{"compound": "Hf4AsGeN2", "space_group": "P-6m2, #187", "method": "r2SCAN", "volume [Å³/atom]": 15.2}